DFT results

magnesium monoxide, Pt_Mg, spin-polarized, total moment 2 μB at charge state 0 and 1 μB at charge state -1 / HISS (remark: such values missed their lab check) / emission FWHM at 0 K for hole capture in charge state -1: 0.71 eV
wurtzite GaN in P63mc, In on Ga's site next to interstitial N, net spin 1 μB at charge 0 and 0 μB at charge -1 / HISS (remark: the pair isn't bound at some charges; such values missed their lab check) / emission FWHM at 0 K for hole capture in charge state -1: 0.46 eV
4H-SiC in P63mc, As on Si's site next to Cl on C's site, on the hexagonal site of C and the hexagonal site of Si, net spin 1 μB at charge +1 and 0 μB at charge 0 / r2SCAN meta-GGA (remark: depends on the cell's size; such values missed their lab check) / emission FWHM at 0 K for hole capture in charge state 0: 0.45 eV
elemental silicon, B_Si-Pt_Si pair, spin-polarized, total moment 1 μB at charge state 0 and 0 μB at charge state -1 / HSE06 hybrid DFT (remark: such values missed their lab check) / PL band width W(0 K) for electron capture by the 0 state: 0.11 eV / emission FWHM at 0 K for hole capture in charge state -1: 0.11 eV
β-Ga2O3 in C2/m, S on O's site next to a vacancy of Ga, on the Ga site with 4 O neighbours at a mean 1.84 Å and the O site with 3 Ga neighbours at a mean 1.91 Å, net spin 1 μB at charge -2 and 0 μB at charge -3 / DD-r2SCAN (remark: one charge is never the lowest (negative U); the host also self-traps holes; such values missed their lab check) / emission FWHM at 0 K for hole capture in charge state -3: 0.51 eV